DFT results

Compound & Case & Theory & Remark & Thermochemical threshold at 0 K [eV] \\
\hline
gas-phase dissociative electron attachment e⁻ + CoCl2(NMe3) → CoCl(NMe3) + Cl⁻ & - & B2GP-PLYP-D3(BJ)//ωB97X-D3(BJ) & not checked against measurements; spin-contaminated & 0.02 \\
process CF$_{3}$OCH$_{3}$(g) + e⁻ → CF$_{3}$OCH$_{2}$(g) + H⁺(g) + 2e⁻ & parent molecule: methyl trifluoromethyl ether & r2SCAN-D4//ωB97X-D3(BJ) & - & 17.66 \\
the gas-phase dissociative electron attachment e⁻ + ZnCl(O2CH) → ZnCl + O2CH⁻ & - & B2GP-PLYP-D3(BJ)//ωB97X-D3(BJ) & not checked against measurements & 0.92 \\
gas-phase dissociative electron attachment e⁻ + HfCp(NH2)3 → HfCp(NH2)2 + NH2⁻ & - & ωB97M-V//ωB97X-D3(BJ) & not checked against measurements & 3.75 \\
gas-phase dissociative ionization e⁻ + AlHEt → AlEt + H⁺ + 2 e⁻ & - & B2GP-PLYP-D3(BJ)//ωB97X-D3(BJ) & not checked against measurements & 15.56 \\
gas-phase dissociative ionization e⁻ + V(O)Me2 → V(O)Me + CH3⁺ + 2 e⁻ & - & B2GP-PLYP-D3(BJ)//ωB97X-D3(BJ) & not checked against measurements & 12.41 \\
e + CF$_{2}$ → F + CF+ + 2e (dissociative ionization, gas phase) & - & B2GP-PLYP-D3(BJ)//ωB97X-D3(BJ) & this method's mean absolute error is over its lab check's limit & 14.43 \\
gas-phase dissociative attachment (e + W(N$_{2}$) → N$_{2}$ + W⁻) & - & B2GP-PLYP-D3(BJ)//ωB97X-D3(BJ) & not checked against measurements; includes a large, rough spin-orbit shift; a ground state's spin is unsure & -0.28 \\
e + ScCl$_{3}$(PH$_{3}$) → Cl + ScCl$_{2}$(PH$_{3}$)+ + 2e (dissociative ionization, gas phase) & - & CCSD(T)//ωB97X-D3(BJ) & not checked against measurements & 11.62 \\
the gas-phase dissociative electron attachment e⁻ + SiF(NH2)3 → Si(NH2)3⁻ + F & - & r2SCAN-D4//ωB97X-D3(BJ) & not checked against measurements & 6.31 \\
the gas-phase ion-pair formation e⁻ + SiHI2 → SiI2⁺ + H⁻ + e⁻ & - & CCSD(T)//ωB97X-D3(BJ) & not checked against measurements & 10.06 \\
gas-phase dissociative ionization e⁻ + TeMeCl → TeMe⁺ + Cl + 2 e⁻ & - & ωB97M-V//ωB97X-D3(BJ) & not checked against measurements & 10.97 \\
reaction InO(OH)(g) + e⁻ → In(OH)⁺(g) + O⁻(g) + e⁻ & - & PBE0-D3(BJ)//ωB97X-D3(BJ) & not checked against measurements & 9.85 \\
gas-phase dissociative ionization e⁻ + HfCp(NH2)2 → HfCp(NH2)⁺ + NH2 + 2 e⁻ & - & r2SCAN-D4//ωB97X-D3(BJ) & not checked against measurements & 10.28 \\
e + SiH$_{2}$(NiPr$_{2}$) → H + SiH(NiPr$_{2}$)+ + 2e (dissociative ionization, gas phase) & - & ωB97M-V//ωB97X-D3(BJ) & not checked against measurements & 9.77 \\
the gas-phase ion-pair formation e⁻ + SnCl3(NCO) → SnCl2(NCO)⁺ + Cl⁻ + e⁻ & - & B2GP-PLYP-D3(BJ)//ωB97X-D3(BJ) & not checked against measurements & 8.64 \\